| Crystal | Case | Functional | Remark | log10(k∞,max/s⁻¹) at 200 °C | log10(k∞,max/s⁻¹) at 300 °C | log10(k∞,max/s⁻¹) at 400 °C |
|---|---|---|---|---|---|---|
| gas-phase reaction AlH3(NEtMe2) → AlH3 + NEtMe2 | - | a collision-limit estimate on PBE0-D3(BJ) | not checked against measurements | 3.1 | 5.7 | 7.4 |
| gas-phase reaction Pt(PF3)3 → Pt(PF3)2 + PF3 | - | a collision-limit estimate on ωB97M(2)//PBE0-D3(BJ) | not checked against measurements | 3.7 | 6.3 | 8.1 |
| gas-phase reaction WCl5(thf) → WCl5 + THF | thf: tetrahydrofuran | a collision-limit estimate on r2SCAN-D4//PBE0-D3(BJ) | not checked against measurements; spin-orbit coupling is treated only roughly | 8.4 | 10.2 | 11.4 |
| the gas-phase reaction NbF4(NCO) → NbF4 + NCO | - | a collision-limit estimate on ωB97M-V//PBE0-D3(BJ) | not checked against measurements | -21.3 | -14.3 | -9.3 |
| gas-phase reaction Hf(CH2SiMe3)(NMe2)3 → Hf(NMe2)3 + CH2SiMe3 | - | a collision-limit estimate on PBE0-D3(BJ) | not checked against measurements | -16.4 | -9.9 | -5.4 |
| gas-phase reaction NiCl2(OMe2) → NiCl2 + Me2O | - | a collision-limit estimate on CCSD(T)//PBE0-D3(BJ) | not checked against measurements; the program warned about an electronic state | 4.4 | 6.5 | 8.0 |
| the gas-phase reaction SnH3(NMe2) → SnH3 + NMe2 | - | a collision-limit estimate on ωB97M(2)//PBE0-D3(BJ) | not checked against measurements | -9.9 | -5.0 | -1.5 |
| the gas-phase reaction InCl3(AsH3) → InCl3 + AsH3 | - | a collision-limit estimate on ωB97M(2)//PBE0-D3(BJ) | not checked against measurements | 10.4 | 11.5 | 12.3 |
| gas-phase reaction BH2(NHMe) → BH2 + NHMe | - | a collision-limit estimate on ωB97M-V//PBE0-D3(BJ) | not checked against measurements | -44.9 | -33.7 | -25.9 |
| gas-phase reaction AlMeCl2(NMe3) → AlMeCl2 + NMe3 | - | a collision-limit estimate on PBE0-D3(BJ) | not checked against measurements | 1.9 | 4.8 | 6.8 |
| gas-phase reaction [InCl2(NH2)]2 → 2 InCl2(NH2) | - | a collision-limit estimate on PBE0-D3(BJ) | not checked against measurements | -5.1 | -0.5 | 2.8 |
| gas-phase reaction CuCl(PF3) → CuCl + PF3 | - | a collision-limit estimate on PBE0-D3(BJ) | not checked against measurements | 0.7 | 3.7 | 5.8 |